First-principles data

Task: estimate the r²SCAN-D4//ωB97X-D3(BJ) result for e + CF → C+ + F- + e (ion-pair production, gas phase) (remark: not checked against measurements).
Answer: reaction threshold energy from thermochemistry at 0 K 14.12 eV

Q: What does r²SCAN+rVV10 give for the etch step (*Si)SiCl3 + Cl2(g) → *SiCl + SiCl4(g) (Cl2 breaking the last Si-Si back bond) on Si(111), with one H on each top Si atom (1.15 nm² cell) (remark: not checked against measurements)?
A: The E_ads before reaction (negative = bound) is -0.27 eV, the energy change of reaction, separated reactants to products after desorption is -3.32 eV, the energy of the adsorbed products relative to the separated reactants, before desorption is -3.49 eV and the desorption energy of the volatile product is 0.17 eV.

Q: What does GGA-PBEsol give for h-BN-like GaN with 16.7% Y substitution on the cation sublattice, layers constrained to be planar (-1% biaxial strain relative to the wurtzite phase's (0001) plane, one Ga40Y8N48 SQS cell) (remark: not checked against measurements)?
A: The energy above the wurtzite film is 463.5 meV per formula unit.

Q: What does DD-PBE0 give for interstitial hydrogen in amorphous indium gallium zinc oxide (In:Ga:Zn = 3:2:1) (174-atom supercell, sample 1, E_F at the CBM, referenced to ½H2) (remark: a learned potential made the glass; not checked against measurements)?
A: The ΔE_f of the most stable configuration among the sites, q = +1 is -0.73 eV and the E_form at the most stable site (q = -1, hydride only for q = -1) is 0.29 eV.

Q: What does LDA give for Ca-Ta co-doped wurtzite AlN with 25% Ca and 12.5% Ta on the cation sites (stress-free, Al30Ca12Ta6N48 SQS supercell, one configuration, monodomain) (remark: not checked against measurements)?
A: The elastic constant C11 is 237 GPa, the elastic constant C12 is 121 GPa, the elastic constant C13 is 97 GPa, the elastic constant C33 is 147 GPa and the elastic constant C44 is 69 GPa.

Q: What does HSE give for a substitutional Y impurity at the Hf site in HfZrO4 (space group Pc) (total magnetic moment 2 μB for q = +1 and 1 μB for q = 0, metastable configuration at q = 0) (remark: the same atoms are lower as another defect; such values missed their lab check)?
A: The effective phonon energy ħΩ in charge state +1, along the +1/0 configuration coordinate is 27 meV, the reorganisation energy λ for q = 0, starting at the q = +1 equilibrium geometry is 1.34 eV, the Huang–Rhys factor for lattice relaxation after the charge-state change +1 → 0, evaluated in charge state 0 is 38, the effective phonon energy ħΩ in charge state 0, along the +1/0 configuration coordinate is 30 meV and the PL FWHM (0 K, electron capture, initial charge +1) is 0.57 eV.

Q: What does r²SCAN+rVV10 give for Lu/Ta co-doped tetragonal HfO2 (P42/nmc) with 12.5% Lu and 12.5% Ta on the cation sites (unstressed, disorder represented by a single Hf24Lu4Ta4O64 quasirandom cell)?
A: The effective CN of O is 3.2 and the mean bond distance of O to its bonded neighbours is 2.126 Å.

Q: What does r²SCAN give for the recoil ejection of Cl from the surface of initially bare monoclinic HfO2(-111), then modified (added HCl: 3.1 per nm²) (1.31 nm² slab at 0 K, outermost Cl launched along the outward normal, 1 bond to substrate Hf) (remark: not checked against measurements)?
A: The frozen-geometry removal energy E_rem of neutral Cl is 5.63 eV.

Q: What does CCSD(T) with measured sublimation enthalpies give for the reaction Ir(CH2CHCH2)3(g) + 21 N2O(g) → Ir(s) + 9 CO2(g) + 9/2 H2(g) + 21 N2(g) + 3 H2O(g)?
A: The ΔH_r at 298 K is -65.22 eV.

Task: estimate the r²SCAN-D4/SMD//B3LYP-D4 result for the wet-etch step in which HF in water breaks the Ge-O bond of the GeO2 cluster model Ge(OGeH3)(OH)2-OGeH3 (plus 3 explicit H2O, etchant conc. 1 M, proceeding associatively) (remark: this method missed its lab check).
Answer: maximum Gibbs energy rise from the reactants or any minimum to a later transition state at 25 °C 31.9 kJ/mol and log10 of the per-bond transition state theory rate in s⁻¹ at 25 °C in 1 M etchant 7.2

Task: estimate the r²SCAN+rVV10 result for a C atom (bonded to O, and to Ru of the surface) of intact adsorbed CO on Ru(0001) slab with H adatoms in threefold fcc sites at full monolayer coverage (coverage 0.99 × 10¹⁴ cm⁻²).
Answer: C-O bond distance 1.15 Å, carbon–ruthenium bond distance to the surface 1.85 Å and height h above the top non-H atom of the adsorbate-free slab 2.3 Å

Task: estimate the ωB97M-V//ωB97X-D3(BJ) result for gaseous Rh(NH2)2 (name: diamidorhodium) (remark: a ground state's spin is unsure).
Answer: Rh 4d component of the MO hosting the attached electron after geometry relaxation of the anion 56 %, N 2p component of the MO hosting the attached electron after geometry relaxation of the anion 42 % and excess-electron orbital RMS radius (optimised anion) 1.7 Å

Q: What does HSE give for interstitial O in InGaZnO4 (space group P2/m) (with its cations ordered, net spin 0 μB at charge +2 and 1 μB at charge +1) (remark: from an extrapolated curve; such values missed their lab check)?
A: The reorganisation energy λ for q = +2, starting at the q = +1 equilibrium geometry is 2.04 eV and the reorganisation energy λ for q = +1, starting at the q = +2 equilibrium geometry is 4.36 eV.

Task: estimate the scalar-relativistic r²SCAN result for a pair of neutral Li and Tc atoms in vacuum (lowest-lying electronic state obtained).
Answer: ε_HOMO(R = 0.8 Å) -5.11 eV, ε_HOMO(R = 0.9 Å) -4.87 eV, ε_HOMO(R = 1 Å) -4.62 eV, ε_HOMO(R = 1.1 Å) -4.39 eV, ε_HOMO(R = 1.2 Å) -4.18 eV and ε_HOMO(R = 1.3 Å) -4.03 eV

Task: estimate the r²SCAN result for an O atom (bonded to 2 In, 1 Ga and 1 Zn at 1.85 to 2.44 Å) in amorphous oxide with a metal composition of In:Ga:Zn = 1:1:2 (quenched, defect-free, sample ID 1) (remark: such values missed their lab check; a learned potential made the glass).
Answer: oxygen-17 quadrupolar coupling C_Q -2.29 MHz and EFG asymmetry parameter η 0.64

Q: What does r²SCAN + Landauer transport give for the (433) twin boundary in C11b WSi2 (remark: this method missed its lab check on pure metals' clean boundaries; sensitive to the cell, as the crystal has few channels)?
A: The RA is 15.5 fΩ m², the average probability of electron reflection is 68.2 % and the Landauer conductance per unit cross-sectional area is 0.04412 ×10¹⁵ S/m².

Q: What does scalar-relativistic LDA give for a pair of neutral Rb and Sb atoms in vacuum (state: lowest found, energy reference: free atoms) (remark: not checked against measurements)?
A: The E_int at R = 0.3 Å is 11050.6 eV, the E_int at R = 0.35 Å is 7563.3 eV, the E_int at R = 0.4 Å is 5262.2 eV, the E_int at R = 0.45 Å is 3723.7 eV, the E_int at R = 0.5 Å is 2726.6 eV and the E_int at R = 0.6 Å is 1574.2 eV.

Q: What does DD-PBE0 on HSE06 geometries give for a missing N atom in Si2N2O (space group Cmc21) (charge +2, spin 1/2, about C1 symmetry, nucleus: O with 2 Si at 1.59 to 1.65 Å, 1.59 Å from the atom with the most spin) (remark: this charge is never the stable one)?
A: The isotropic hyperfine interaction with the oxygen-17 nucleus is -28.4 MHz, the axial component of the ¹⁷O hyperfine tensor, (A∥ − A_iso)/2 is -7.25 MHz, the eQV_zz/h at the ¹⁷O nucleus is -5.64 MHz and the Voronoi atomic spin population ρ is 0.045 electrons.

Task: estimate the r²SCAN result for C solute at the fcc Cu Σ3 (112)[1-10] STGB (interstitial occupancy, solute areal density of 3.19×10¹⁴ cm⁻²).
Answer: min. C-Cu interatomic distance, d_min 2.02 Å, Bader charge of the C solute -1.03 e and grain boundary expansion relative to the clean boundary, measured along the boundary normal 0.19 Å

Task: estimate the a mean-field microkinetic model on r²SCAN+rVV10//rev-vdW-DF2 (worse than guessing on published processes) result for thermal ALD of CoSi2 on Si-terminated CoSi2(111) from Co(iPr-amd)2, then SiH4, then H2 (doses: 10 Pa for 2 s then 100 Pa for 10 s then 100 Pa for 10 s, with 5 s purges, iPr-amd: N,N'-diisopropylacetamidinate) (remark: this model missed its lab check; growth from the precursor alone may be false; the precursor already loosens a ligand as it lands; the model has no sink for the precursor's carbon, so any that stays limits growth; the precursor may be bound too weakly, as this method favours another spin; saturation is unsure, as dense layers rebuild the surface; no growth of CoSi2, with solid SiC favoured; that may be false, as this functional puts deposition too far uphill).
Answer: net Co GPC at 100 °C 0.00 atoms/nm² and net Si GPC at 100 °C 0.00 atoms/nm²

Q: What does HSE give for the Nb_W defect in freestanding single-layer 2H-WS2 at +2% biaxial strain (remark: a lower bound, as the guest's own compounds aren't counted; not checked against measurements)?
A: The formation energy in charge state 0, W-rich conditions, with Nb in equilibrium with bcc Nb is -0.88 eV and the formation energy in charge state 0, S-rich conditions, with Nb in equilibrium with bcc Nb is -3.58 eV.

Task: estimate the transition-state theory on HSE06-D3(BJ)//r²SCAN+rVV10 result for the reaction C4H12NOSi* + H2 → C4H13NOSi + H* at a full inhibitor layer of bis(dimethylamino)dimethylsilane (bound by SiMe2(NMe2)2 + H* → SiC4H12N* + C2H7N; 1.4 per nm²) on Cu2O(100) slab with 5.6 bridge-bonded OH per nm² (native Cu oxide model) (supercell area 1.43 nm², p_gas = 10 Pa) (remark: r2SCAN+rVV10 missed its lab check on layers' densities and losses).
Answer: log10 of the site-normalized net reaction rate in s⁻¹ at 150 °C, with competing channels neglected -8.9, log10 of the site-normalized net reaction rate in s⁻¹ at 250 °C, with competing channels neglected -6.7, log10 of the site-normalized net reaction rate in s⁻¹ at 350 °C, with competing channels neglected -5.2 and log10 of the site-normalized net reaction rate in s⁻¹ at 450 °C, with competing channels neglected -4.1

Task: estimate the PBE0-D3(BJ) on r²SCAN+rVV10 geometries result for the reaction Si-N + CH3OH → Si-OCH3 + H-N of one molecule with one Si-N bond in hydrogenated a-SiCN containing 39 atom % H (Si36N22C28H54 supercell) (attack at the Si of one SiN4 unit, on a typical 1.76 Å bond whose leaving N is linked to 1 H and 2 Si at 112° and 113° to it) (remark: the same calculation in r2SCAN+rVV10 missed its lab check on reaction energies; the glass is a bond-switching model; other bonds change too).
Answer: reaction energy relative to the gas-phase molecule and the pristine glass (negative = exothermic) 1.01 eV

Q: What does scalar-relativistic MP2 give for a pair of neutral F and Cl atoms in vacuum (lowest electronic state found, unrestricted calculation) (remark: unlike r2SCAN's)?
A: The net number of unpaired spins at a separation of 0.15 Å is 0.00, the net number of unpaired spins at a separation of 0.2 Å is 0.00, the net number of unpaired spins at a separation of 0.25 Å is 0.00, the net number of unpaired spins at a separation of 0.3 Å is 0.00 and the net number of unpaired spins at a separation of 0.35 Å is 0.00.